Within r2SCAN on r2SCAN+rVV10 geometries, a surface Al atom (bonded to 2 F and 2 O, and to Cl of the adsorbate; 0.1 Å below the adsorbate-free surface's top heavy atom) beside intact adsorbed BCl3 on non-crystalline Al<sub>2</sub>O<sub>3</sub> carrying 7.2 fluorine atoms per nm² of surface (areal coverage of 0.90 per square nanometer) (remark: one small patch, and a learned potential made the glass; the surface is metastable, as it has a lower form; partly dissociated, with a bond stretched by over 18%; at best metastable, as a reacted form is lower; a bond of the surface opens) is found to have an initial-state Bader charge of Al (no core hole) of 2.50 e and a net Bader charge of the core-ionized aluminum atom, core-hole charge included of 2.94 e.